Crystal & Space group & Case & Theory & Remark & Result \\
\hline
silyl-transfer reaction InF$_3$ + Si$_2$Cl$_6$ → In(SiCl$_3$)F$_2$ + SiCl$_3$F in the gas phase & - & - & ωB97M-V//ωB97X-D3(BJ) & - & Eckart tunnelling factor κ at 100 °C for the highest TS 1; Eckart tunnelling factor κ at 200 °C for the highest TS 1; Eckart tunnelling factor κ at 300 °C for the highest TS 1; Eckart tunnelling factor κ at 400 °C for the highest TS 1 \\
zinc sulphide & #216 & Hg_Zn at the (111) intrinsic stacking fault, q = 0 & PBEsol on r2SCAN geometries & not checked against measurements & E$_{seg}$ at the site nearest the fault plane, negative for binding -0.009 eV; E$_{seg}$ at the most stable site near the fault, negative for binding -0.011 eV \\
h-BN & P63/mmc & B on N's site next to Mg on B's site, at the measured lattice, charge -1, atom: N with 2 B at 1.39 to 1.40 Å and 1 Mg at 1.93 Å, 1.6 Å from the defect & r2SCAN & leaves out electrons in basins with no nucleus & ground-state Bader charge of N -2.18 e; Δq$_{Bader}$(N) relative to the pristine bulk 0.04 e \\
reaction TiO(CH3CH(CH3)O)3* → TiO(CH3CH(CH3)O)2* + CH3CH(CH3)O* on N/Ti-terminated TiN(100) & - & - & harmonic transition-state theory on optB88-vdW//rev-vdW-DF2 & the same calculation in rev-vdW-DF2 missed its lab check on barriers & decadic logarithm of the forward rate coefficient in s⁻¹ at 200 °C -2.1; decadic logarithm of the forward rate coefficient in s⁻¹ at 300 °C 0.5; decadic logarithm of the forward rate coefficient in s⁻¹ at 400 °C 2.3; common logarithm of the rate constant of the back reaction in s⁻¹ per site, at 300 °C and unit coverages 7.7 \\
aqueous reaction Si(CH3)2(OSiH3)(C(CH3)3) + HF → SiF(CH3)2(C(CH3)3) + SiH3(OH) & - & 1 M undissociated species in pure water, implicit solvent only & PBE0-D3(BJ)/SMD//B3LYP-D4 & checked against only a few measurements; the continuum hydrates HF too weakly & ΔG of reaction (25 °C) -34.2 kJ mol⁻¹ \\
C & Fd-3m & Ge on C's site next to Mg on C's site, charge +1, spin 1/2, about Cs symmetry, nucleus: C with 4 C at 1.48 to 1.57 Å, 1.48 Å from the atom with the most spin, mean of 2 alike & r2SCAN on HSE06 geometries & in a test radical the isotropic part was over 25% off the all-electron value & ¹³C isotropic hyperfine parameter a$_{iso}$ -10.7 MHz; ¹³C anisotropic hyperfine parameter b (A∥ = a + 2b) 2.61 MHz \\
rhombohedral LAO & #167 & magnesium on the aluminum site paired with hydrogen in an interstitial position (Mg$_{\mathrm{Al}}$–H$_{\mathrm{i}}$), charge 0, C1 symmetry, atom: the defect's H, with 1 O, 1 Mg and 2 La as neighbours & r2SCAN & may depend on the cell's size and k-points & on-site force constant along the stiffest axis (all other atoms fixed) 34.4 eV/Å²; self-force constant along the middle principal axis with the rest of the lattice frozen 5.98 eV/Å²; on-site force constant along the softest direction (all other atoms fixed) 4.87 eV/Å²; H − D isotopic difference in harmonic zero-point vibrational energy (ZPVE) 97 meV \\
non-crystalline InGaZnO$_4$ formed by cooling at 3 kelvin per picosecond & - & O atom (of those within 4 Å) whose 1s level changes most at interstitial H (charge -1) & LAK ΔSCF on r2SCAN geometries & not checked against measurements; a learned potential made the glass; most sites include a lasting rearrangement of the glass; most sites probably have a lower form & 1σ width of the O 1s core-level shift (CLS) distribution for 31 sites 0.41 eV \\